DFT results

Crystal & System & Theory & Remark & Harmonic wavenumber ν̃ of the 13th highest guest mode in a rigid glass matrix [cm^-1] & Harmonic wavenumber ν̃ of the 14th highest guest mode in a rigid glass matrix [cm^-1] \\
\hline
densified form of amorphous SiO2 & one CH4 molecule, saddle point at a single cell's diffusion bottleneck, in an Si7O7 ring, centered 1.84 Å from the closest atom of the guest-free glass, closest contact d(H–O) = 1.99 Å & r2SCAN+rVV10 & the glass is a bond-switching model & 450 & 400 \\